Crystal; Symmetry; Case; Functional; Remark; Result
a-InGaO (In:Ga = 1:5); -; "O atom (bonded to 3 Ga; 3.01 Å from the defect) at interstitial H (charge -1; as a hydroxyl; nearest metals Ga at 2.6 Å, In at 2.7 Å, Ga at 2.8 Å, Ga at 2.9 Å and Ga at 3.2 Å)"; DFT (r2SCAN); "not checked against measurements; a learned potential made the glass; metals trap two of the electrons, and in HSE06 such forms are almost never as stable as charge +1; includes a lasting rearrangement of the glass; without the cell's charged background, about 0.2 eV higher per unit of positive charge; with the core hole its sign may differ"; "initial-state ΔBE(O 1s) vs. the O mean in the defect-free film 0.41 eV; defect-induced initial-state shift in the O 1s binding energy of the same atom -0.05 eV"
MoP; P6̄m2; Ag solute, Δμ_i ≤ 0 and vacancy E_f ≥ 0 as the only bounds on the rich limits, no limits from other compounds; RPBE on r²SCAN geometries; not checked against measurements; "activation energy for interstitial diffusion at equilibrium under Mo-rich conditions, referenced to the most stable site 5.47 eV; activation energy for interstitial diffusion at equilibrium under P-rich conditions, referenced to the most stable site 6.14 eV"
Ba/W-codoped Hf₀.₅Zr₀.₅O₂ in the antipolar Pbca phase, 6.25 cation% Ba and 6.25 cation% W; -; fully relaxed Hf₁₄Zr₁₄Ba₂W₂O₆₄ supercell, one special quasi-random structure; DFT (r2SCAN); not checked against measurements; total energy difference with respect to the polar Pca2_1 polymorph -2.5 meV per formula unit
BPSG with an atomic ratio B:P:Si = 3:2:14 (modeled as Si₂₈B₆P₄O₇₅); -; reaction Si-O + HBr → Si-Br + H-O of one molecule with one Si-O bond, at a typical Si–O–Si linkage of 142°, breaking bond 1.62 Å, target Si bonded to 4 O, leaving O to 2 Si; transition-state theory on r²SCAN+rVV10; "not checked against measurements; the glass is a bond-switching model; rough, as the saddle's unstable mode wasn't resolved; the attacked bond doesn't fully break; no tunnelling or back reaction"; "common logarithm of the preexponential factor A in s⁻¹ (T = 25 °C, zero-point contribution included) 11.5; common logarithm of the rate constant in s⁻¹ at T = 400 °C, given a molecule neighboring the bond -4.4; decadic logarithm of the rate in s⁻¹, normalised per bond, with the dissolved molecules in equilibrium with 1 bar of gas at 400 °C -8.0; common logarithm of the preexponential factor A in s⁻¹ (T = 400 °C, zero-point contribution included) 11.8; common logarithm of the rate constant in s⁻¹ at T = 900 °C, given a molecule neighboring the bond 2.6; decadic logarithm of the rate in s⁻¹, normalised per bond, with the dissolved molecules in equilibrium with 1 bar of gas at 900 °C -2.5"
Mo-site-doped 2H-MoSe₂ (P63/mmc) with an atomic ratio Fe/(Mo + Fe) of 4.17% (6.7×10²⁰ cm⁻³); -; bulk, supercell with neutral dopants, fixed undoped r2SCAN+rVV10 lattice, Wyckoff site symmetry mm2, spin-orbit coupling omitted; TASK on r²SCAN+rVV10 geometries; "not checked against measurements; another form is close in energy, and other methods may prefer it"; "first moment of the minority-spin Fe d-derived conduction-band level, measured from the VBM 1.81 eV; minority-spin Fe d resonant band minimum in the conduction band relative to the VBM 1.67 eV; upper edge of the minority-spin Fe d resonance in the conduction band relative to the VBM 1.92 eV; occupancy of the minority-spin Fe d resonance in the conduction band 0.0 %; Fe weight of the minority-spin Fe d level in the CB 53 %"
HfZrO₄; Pc; Y–N complex (Y_Zr–N_O), polar orthorhombic phase, Hf and Zr in alternate (001) planes, charge +3, spin 1/2, on the O site with 1 Hf and 2 Zr at a mean 2.11 Å, about C1 symmetry, nucleus: O with 2 Hf at 2.06 to 2.36 Å and 2 Zr at 2.16 to 2.22 Å, 3.5 Å from the atom with the most spin; DD-PBE0 on HSE06 geometries; -; "¹⁷O hyperfine coupling (A_xx + A_yy + A_zz)/3 -2.93 MHz; A_dip(¹⁷O) (A∥ = A_iso + 2A_dip) -1.57 MHz; integrated spin magnetization in the atom's Voronoi volume 0.008 electrons"
(O₂)_i in a-InZnO (In:Zn = 1:1); -; at a site beside a void where it rests at charge 0 as a triplet O2 molecule, with O bonded to Zn at 2.30 Å, In at 2.46 Å, and O bonded to Zn at 2.47 Å, Fermi level at the conduction band minimum, against O2 gas; DFT (r2SCAN); "a learned potential made the glass; not checked against measurements, and a related check on crystals missed; without dispersion; one site in one model"; charged-state formation energy (q = -1) 0.94 eV
a-InZnO (In:Zn = 5:1); -; "O atom (neighbours Zn at 2.00 Å (which has 4 O), In at 2.03 Å (5 O), In at 2.23 Å (6 O), In at 2.39 Å (6 O); 2.11 Å from the defect) at an O vacancy (charge +2; the missing O was bonded to 4 In; nearest metals In at 1.8 Å, In at 2.4 Å, In at 2.9 Å, In at 3.0 Å and Zn at 3.2 Å), 1 eV broadening, energies calibrated against the measured ZnO peak"; r²SCAN with half a core hole; "not checked against measurements; a learned potential made the glass"; "maximum cross-section σ_max of the 1st of 4 O K-edge absorption peaks 1.08 Mb; σ_peak (O K-edge, 2nd of 4 peaks) 0.87 Mb; absolute height of the 3rd of 4 oxygen K-edge absorption peaks 0.73 Mb; O K-edge XAS peak cross-section (peak 4 of 4) 0.39 Mb"